Calculated properties

| Crystal | System | Theory | Remark | Fluorine–carbon bond length [Å] | Perpendicular height above the outermost heavy atom of the adsorbate-free substrate [Å] |
|---|---|---|---|---|---|
| SiO2 (amorphous, 4.1 surface F per nm²) | F atom (in CF2; bonded to C; one of 2 alike) of reacted CF2 (inserted into a surface Si-O bond), at a coverage of 0.69/nm² | r2SCAN+rVV10 | one small patch, and a learned potential made the glass; the surface is metastable, as it has a lower form; other products may be lower | 1.37 | -1.5 |
| bare, unpassivated (100) TiN | F atom (bonded to C) of intact adsorbed CF, at a coverage of 0.86/nm² | r2SCAN+rVV10 | at best metastable, as a reacted form is lower | 1.43 | 2.2 |